First-principles data

RPBE//r²SCAN+rVV10 gives the reaction In(CH3)2* → InCH3* + CH3* (decomposition of an adsorbed fragment; the group's CH3 moves to a surface Ga atom that is three or more bonds from its site, and its In atom bonds to a surface Ga atom that is three or more bonds from its site) at two bonded surface atoms (Ga-CH3 and P-In(CH3)2) on GaP (110) surface, otherwise clean (1.25 nm² supercell) (remark: r2SCAN+rVV10 missed its lab check on barriers) an activation barrier of 0.55 eV and a reverse barrier height E_b,rev of 0.28 eV.
ωB97M-V//r²SCAN+rVV10 gives the ligand transfer O* + SOF2 → O-SOF* + F*, which hands F to a top Si atom (originally bonded to 4 O) on a-SiO2 carrying 1.4 free OH nm⁻² (1.45 nm² supercell) (remark: not checked against measurements; one patch of a glass that a learned potential made; the site is in a strained three-membered ring; the surface is metastable, as it has a lower form) an activation energy from the adsorbed state of 1.47 eV, an E_TS − E_separated reactants of 0.98 eV, a transition-state energy relative to the final state, E_TS − E_FS of 2.85 eV and an overall barrier (largest rise from any state to a later one) of 1.47 eV.
r²SCAN+rVV10 gives the etch step H2O2(g) → H2O (near the surface, with no covalent bond to it) + O (on a further Ge and its neighbour Si), with the surface's Ge-Si parted (the first reaction of H2O2 near the Si-Si back bond of (*GeH)(*Si)2SiH) on Si0.5Ge0.5(100)-2×1 with one H saturating the dangling bond of each dimer atom (near the site: one Si that starts bonded to Si at 2.35, Ge at 2.38, Ge at 2.40 and Ge at 2.41 Å, 1.22 nm² cell) (remark: this method missed its lab check on barriers; a structure isn't fully relaxed; another bond may react more easily; one random arrangement of the alloy) an activation energy from the adsorbed state of 0.62 eV, an energy of the transition state with respect to the infinitely separated reactants of 0.31 eV, a back-reaction barrier of 2.45 eV and an overall energy barrier (largest rise from any state to a later one) of 0.62 eV.
rev-vdW-DF2//r²SCAN+rVV10 gives the reaction O-H* + Si2Cl6 → O-Si(SiCl3)Cl2* + HCl (first ligand exchange; SiCl3 = trichlorosilyl) on O-terminated TiN(111) (O in all next-layer N positions) with H on one O in three (0.93 nm² supercell) (remark: r2SCAN+rVV10 missed its lab check on barriers) an activation energy from the adsorbed state of 0.96 eV, an E_TS − E(separated reactants) of 0.36 eV, a reverse activation energy from the adsorbed products of 1.10 eV and an overall reaction barrier, maximum energy rise from any state to a subsequent state, including product desorption of 0.96 eV.
r²SCAN+rVV10 gives the reaction O-H* + GaMe3 → O-GaMe2* + CH4 (first ligand exchange) on hydroxylated wurtzite ZnO(10-10), with 3.0 terminal OH, 3.0 bridging OH and 3.0 H2O per nm² (1.34 nm² cell) (remark: this method missed its lab check on barriers) an activation energy from the adsorbed state of 0.69 eV, an E_TS − E(separated reactants) of -0.36 eV, a reverse activation energy from the adsorbed products of 2.03 eV and an overall reaction barrier, maximum energy rise from any state to a subsequent state, including product desorption of 0.69 eV.
HSE06-D3(BJ)//r²SCAN+rVV10 predicts that the reaction ZrCl4 → ZrCl3* + Cl* (dissociative adsorption) on bare β-Si3N4(0001) (1.50 nm² cell) (remark: r2SCAN+rVV10 missed its lab check on barriers; a higher saddle may lie on the way; other bonds change too) has an activation energy from the adsorbed state of 2.37 eV, a barrier height measured from the separated reactants of -4.12 eV and an energy barrier in the reverse direction of 2.26 eV.
r²SCAN on r²SCAN+rVV10 geometries gives the reaction La-O + H2O → La-OH + H-O of one molecule with one La-O bond in La2O3 with an amorphous structure (for a single typical 2.34 Å bond, target La 7-fold coordinated by O, leaving O 4-fold by La at 96°, 102° and 102° to the bond) (remark: barely checked against measurements; a learned potential made the glass; other bonds change too; probably about 0.2 eV too low, to judge by coupled cluster on molecules; the search is unsure in glasses with a metal; next to no barrier is left with zero-point energy; the attacked bond doesn't fully break) a barrier height from the molecule's lowest-energy configuration adjacent to the bond of 0.03 eV.
RPBE//r²SCAN+rVV10 predicts that the etch step *Al + *OH + HCl(g) + H2O(g) → *Al-Cl + H2O(g) + H2O(g) (HCl turning OH into H2O, with H2O as the proton's relay) on slab of AlN(10-10) with one OH adsorbed at each top-layer Al site and one H at each top-layer N site (cell area 0.93 nm²) (remark: not checked against measurements; a higher saddle may lie on the way; the saddle covers only a later part of the step; the surface is metastable, as it has a lower form) has a kinetic barrier relative to an intermediate state of 0.80 eV, an energy of the transition state with respect to the infinitely separated reactants of 0.47 eV and an effective barrier (largest energy rise from an earlier to a later state along the pathway, including desorption) of 0.80 eV.
HSE06-D3(BJ)//r²SCAN+rVV10 gives the reaction SiH2(g) + Cl* → SiH2Cl* (insertion in a surface bond) at a surface Sn atom next to Ge on Cl-covered Ge(001)-2×1 (2.56 nm² cell) (remark: not checked against measurements; a lower path may exist) an activation energy from the adsorbed state of 0.17 eV and a reverse barrier height E_b,rev of 1.64 eV.
RPBE//r²SCAN+rVV10 predicts that the reaction PH2C(CH3)3(g) → PHC(CH3)3* + H* (dissociative adsorption; PHC(CH3)3 goes to the Ga atom and H to the Sb atom) at two bonded surface atoms (bare Ga and bare Sb) on clean GaSb(110) (1.58 nm² cell) (remark: r2SCAN+rVV10 missed its lab check on barriers) has an activation energy from the adsorbed state of 1.50 eV, an E_TS − E(separated reactants) of 1.28 eV and a reverse barrier height E_b,rev of 0.67 eV.
r²SCAN+rVV10 gives the reaction PH3(g) → PH2* + H* (dissociative adsorption; PH2 goes to the Ga atom and H to the Sb atom) at two bonded surface atoms (bare Ga and bare Sb) on clean GaAs(110) surface (1.35 nm² supercell) (remark: this method missed its lab check on barriers) an activation energy from the adsorbed state of 1.47 eV, an E_TS − E(separated reactants) of 0.66 eV and a reverse barrier height E_b,rev of 0.58 eV.
HSE06-D3(BJ)//r²SCAN+rVV10 predicts that the etch step *HfBr2 + HBr(g) → *HfBr2-Br + H (on 1 O), where Br is shared with Hf (HBr splitting its H-Br bond; once the site has reacted with 2 HBr) on bare (001) surface of monoclinic HfO2 (1.06 nm² supercell) (remark: not checked against measurements; the surface is metastable, as it has a lower form) has an activation energy from the adsorbed state of 0.04 eV, an E_TS − E_separated reactants of -0.35 eV and an overall barrier (largest rise from any state to a later one) of 0.04 eV.
r²SCAN on r²SCAN+rVV10 geometries gives the reaction Si-O + CH3OH → Si-OCH3 + H-O of one molecule with one Si-O bond in Si40O40N18C10H14 model of amorphous SiOCN with 11 at.% hydrogen (at the bond giving the lowest saddle point located) (remark: barely checked against measurements; the glass is a bond-switching model; probably about 0.2 eV too low, to judge by coupled cluster on molecules) a barrier height from the molecule's lowest-energy configuration adjacent to the bond of 0.84 eV.
r²SCAN+rVV10 predicts that the etch step SF6(g) → F (on 2 Au) + SF5 (on 2 Au), where the SF5 is held only through its F, with no bond from its S to the surface (SF6 breaking its S-F bond) on adsorbate-free Au(111) (1.16 nm² supercell) (remark: not checked against measurements; a higher saddle may lie on the way; the saddle covers only a later part of the step; the saddle may be that of another motion) has an activation energy from the adsorbed state of 0.52 eV, an E_TS − E_separated reactants of 0.23 eV and an overall barrier (largest rise from any state to a later one) of 0.52 eV.
ωB97M-V//r²SCAN+rVV10 gives the reaction GeCl2(g) + H* → GeHCl2* (insertion in a surface bond) at a surface Ge atom on H-covered Ge(001)-2×1 (2.56 nm² cell) (remark: not checked against measurements) an activation energy from the adsorbed state of 1.41 eV, an E_TS − E(separated reactants) of 0.74 eV, a reverse barrier height E_b,rev of 1.78 eV and an overall energy barrier (largest rise from any state to a later one) of 1.41 eV.
HSE06-D3(BJ)//r²SCAN+rVV10 gives the reaction GeH3SiH3(g) + H* → SiH3* + GeH4(g) (exchange with a surface group; the molecule's Si atom gives one of its own H atoms to the leaving group, and takes the surface's) at a surface Si atom on H-covered Si(001)-2×1 (2.36 nm² cell) (remark: not checked against measurements; a lower path may exist) an activation energy from the adsorbed state of 2.09 eV, a barrier height measured from the separated reactants of 1.56 eV, a reverse activation energy relative to the adsorbed products of 2.03 eV and an effective barrier with desorption included (largest climb from any state to a later one along the reaction path) of 2.09 eV.
ωB97M-V//r²SCAN+rVV10 predicts that the etch step *SH + *SH → *S + H2S(g) (H2S forming from SH and a neighbouring SH; once the site has reacted with 2 HCl) on bare cubic zinc-blende ZnS(110) (1.22 nm² supercell) (remark: not checked against measurements; a higher saddle may lie on the way; a spin crossing wasn't calculated; the initial surface may have a lower form; the path doesn't form the gaseous product; the saddle covers only a later part of the step) has an activation barrier of 1.73 eV.
rev-vdW-DF2//r²SCAN+rVV10 gives the reaction GaCl3(g) → GaCl2* + Cl* (dissociative adsorption; GaCl2 goes to the Ga atom and Cl to the As atom) at two top atoms that face each other across a trough (bare Ga and bare As) on clean GaAs(110) surface (1.35 nm² supercell) (remark: r2SCAN+rVV10 missed its lab check on barriers; a higher saddle may lie on the way) an activation energy from the adsorbed state of 2.01 eV, an E_TS − E(separated reactants) of 0.01 eV and a reverse barrier height E_b,rev of 0.65 eV.
HSE06-D3(BJ)//r²SCAN+rVV10 predicts that the reaction NH3(g) + CH3* → NH2* + CH4(g) (exchange with a surface group; the molecule's H atom bonds to the surface group's C atom, and the rest of the molecule stays on the surface) at a surface Ga atom on biaxially strained (+3.0%) GaN(0001) with H termination outside the reaction site (three out of four top-layer atoms carry H, as does an Ga next to the site, 1.11 nm² simulation cell) (remark: not checked against measurements) has an activation energy from the adsorbed state of 1.57 eV, an E_TS − E(separated reactants) of -0.33 eV and a reverse activation energy from the adsorbed products of 0.29 eV.
RPBE//r²SCAN+rVV10 gives the reaction O-H* + Ti(OiPr)4 → O-Ti(OiPr)3* + iPrOH (first ligand exchange) on hydroxylated monoclinic-phase ZrO2(-111) slab with 2.3 on-top OH, 2.3 bridging OH and 2.3 H2O per nm² (1.33 nm² supercell) (remark: r2SCAN+rVV10 missed its lab check on barriers) an activation energy from the adsorbed state of 0.63 eV, an E_TS − E(separated reactants) of 1.88 eV and a reverse activation energy from the adsorbed products of 0.20 eV.
RPBE//r²SCAN+rVV10 predicts that the reaction H* + H* → H2(g) (recombinative desorption) at two bonded surface atoms (Ga-H and N-H) on GaAs (110) surface, otherwise clean (1.35 nm² supercell) (remark: r2SCAN+rVV10 missed its lab check on barriers) has an activation barrier of 1.93 eV and a reverse activation energy from the adsorbed products of 0.99 eV.
rev-vdW-DF2//r²SCAN+rVV10 predicts that the reaction CH3* → CH2* + H* (decomposition of an adsorbed fragment; the group's H moves to a surface C atom that is bonded to its site) at two bonded surface atoms (C-CH3 and bare C) on diamond(110) that is otherwise H-covered (cell area 1.07 nm²) (remark: r2SCAN+rVV10 missed its lab check on barriers) has an activation energy of 1.56 eV and an energy barrier in the reverse direction of 1.56 eV.
r²SCAN+rVV10 gives the reaction H* + H* → H2(g) (recombinative desorption) at two bonded surface atoms (B-H and N-H) on GaN (10-10) surface, otherwise clean (1.32 nm² supercell) (remark: this method missed its lab check on barriers) an activation barrier of 2.03 eV and a reverse activation energy from the adsorbed products of 1.34 eV.
r²SCAN+rVV10 predicts that the reaction CCl4(g) → CCl3* + Cl* (dissociative adsorption; CCl3 goes to the P atom and Cl to the In atom) at the two atoms of one dimer (bare In and bare P) on adsorbate-free InP(001) in the 2×4 mixed-dimer structure (2.77 nm² supercell) (remark: this method missed its lab check on barriers) has an activation energy from the adsorbed state of 0.35 eV, an E_TS − E(separated reactants) of -0.10 eV, a reverse barrier height E_b,rev of 2.33 eV and an overall energy barrier (largest rise from any state to a later one) of 0.35 eV.